Calculated properties

Task: estimate the DFT (r2SCAN) result for the Al2Ir6B(1 1 1) surface (space group Fm-3m, no. 225) (4.5 Å film).
Answer: density of states within about 0.2 eV of the Fermi level 0.865 states/eV per atom

Task: estimate the DFT-PBEsol result for CoCuAl2 (space group Fm-3m).
Answer: density of states within about 0.2 eV of the Fermi level 0.520 states/eV per atom, mean Fermi velocity 5.470 10⁵ m/s, shear modulus (Hill average) 70.11 GPa, Young's modulus (Hill average) 183.7 GPa, elastic constant C11 202.6 GPa and elastic constant C12 140.9 GPa

Task: estimate the hybrid DFT (HSE06) result for a (110) film of La3Zn2Al (about 13 Å thick, with Ga for the outermost Al).
Answer: density of states within about 0.2 eV of the Fermi level 0.610 states/eV per atom

Task: estimate the WC result for half-Heusler BiPdHo (remark: doubtful: the run may have ended in a false, metastable or unconverged electronic or spin state).
Answer: density of states within about 0.2 eV of the Fermi level 0.043 states/eV per atom, spin polarisation near the Fermi level 27.40 % and largest spin moment on one atom 4.038 μB

Q: What does DFT-PBEsol give for Ag4Pt5 (space group I4/mmm, no. 139)?
A: The density of states within about 0.2 eV of the Fermi level is 0.646 states/eV per atom.

Task: estimate the HSEsol result for a (010) slab of Rh2Cr (about 14 Å thick ({10-10} on the underlying hexagonal axes)).
Answer: density of states within about 0.2 eV of the Fermi level 0.857 states/eV per atom

Q: What does hybrid DFT (HSE06) give for the Sc5AsTe5(1 0 0) surface (space group C2/m, no. 12) (12.0 Å film)?
A: The density of states within about 0.2 eV of the Fermi level is 0.512 states/eV per atom.

Task: estimate the hybrid DFT (HSE06) result for the Zn2Au3Ti(1 1 0) surface (space group P4/mmm, no. 123) (10.8 Å film).
Answer: density of states within about 0.2 eV of the Fermi level 0.340 states/eV per atom and largest spin moment on one atom 1.459 μB

Q: What does DFT-PBEsol give for the Ni2Fe3Mn(0 0 1) surface (space group C2/m, no. 12) (5.2 Å film)?
A: The density of states within about 0.2 eV of the Fermi level is 0.935 states/eV per atom, the spin polarisation near the Fermi level is -43.89 % and the largest spin moment on one atom is 3.501 μB.

Task: estimate the DFT-PBEsol result for the NiCo5Ir(1 0 0) surface (space group I4mm, no. 107) (5.1 Å film).
Answer: density of states within about 0.2 eV of the Fermi level 1.300 states/eV per atom and spin polarisation near the Fermi level -55.82 %

Task: estimate the DFT (r2SCAN) result for a (11-20) slab of Al3Pt2 (about 8 Å thick, with Ga for the outermost Al).
Answer: density of states within about 0.2 eV of the Fermi level 0.265 states/eV per atom

Task: estimate the DFT (r2SCAN) result for the Rh2Ti(1 0 0) surface (space group Pnma, no. 62) (10.5 Å film).
Answer: density of states within about 0.2 eV of the Fermi level 0.713 states/eV per atom

Q: What does BLYP give for Hf2Al (space group I4/mcm)?
A: The density of states within about 0.2 eV of the Fermi level is 1.103 states/eV per atom.

Task: estimate the DFT-PBEsol result for the (001) surface of Fe2Al3 (space group I4/mmm) (21.4 Å film).
Answer: density of states within about 0.2 eV of the Fermi level 0.855 states/eV per atom, spin polarisation near the Fermi level -5.31 % and largest spin moment on one atom 0.089 μB

Q: What does hybrid DFT (HSE06) give for Ga2Pt2Ba (space group P4/nmm, no. 129)?
A: The density of states within about 0.2 eV of the Fermi level is 0.470 states/eV per atom.

Q: What does DFT (r2SCAN) give for the Al2AuSc3(1 1 0) surface (space group P4/mmm, no. 123) (9.6 Å film)?
A: The density of states within about 0.2 eV of the Fermi level is 0.775 states/eV per atom.

Q: What does optPBE-vdW give for the (100) surface of V3Cu (space group Cmmm) (9.2 Å film)?
A: The density of states within about 0.2 eV of the Fermi level is 1.149 states/eV per atom.

Task: estimate the DFT (r2SCAN) result for the GaIrFeTi(1 1 0) surface (space group F-43m, no. 216) (6.3 Å film) (remark: doubtful).
Answer: density of states within about 0.2 eV of the Fermi level 0.683 states/eV per atom, spin polarisation near the Fermi level -43.72 % and largest spin moment on one atom 2.713 μB

Q: What does DFT-PBEsol give for the (1 1 0) surface plane of diiron silicide (Fe2Si) (space group P4/mmm, no. 123) (7.8 Å film)?
A: The density of states within about 0.2 eV of the Fermi level is 1.006 states/eV per atom, the spin polarisation near the Fermi level is -16.37 % and the largest spin moment on one atom is 2.712 μB.

Task: estimate the TM result for the Ru3W(1 0 0) surface (space group I4/mmm, no. 139) (9.5 Å film).
Answer: density of states within about 0.2 eV of the Fermi level 0.994 states/eV per atom

Q: What does hybrid DFT (HSE06) give for the (11-20) surface of Sr3Ni3Ga4 (space group R3m) (20.5 Å film)?
A: The density of states within about 0.2 eV of the Fermi level is 0.336 states/eV per atom.

Q: What does DFT (r2SCAN) give for the FeScSi(1 0 0) surface (space group I4/mmm, no. 139) (3.8 Å film)?
A: The density of states within about 0.2 eV of the Fermi level is 0.705 states/eV per atom, the spin polarisation near the Fermi level is -11.10 % and the largest spin moment on one atom is 3.128 μB.

Task: estimate the DFT (r2SCAN) result for the ZrYPSe(11-20) surface (space group R3m, no. 160) (3.8 Å film).
Answer: density of states within about 0.2 eV of the Fermi level 0.952 states/eV per atom

Task: estimate the MS-PBEl result for a (110) slab of V2Ti (about 9 Å thick, with Zr for the outermost Ti).
Answer: density of states within about 0.2 eV of the Fermi level 1.594 states/eV per atom